Simulation summary

Compound	Symmetry	Case	Functional	Substitution energy E_sub [eV]
In4P2AsSb	I-42m, No. 121	As-site Si, substituted fraction x = 1/4	PET-OMat-S (machine-learned potential)	1.31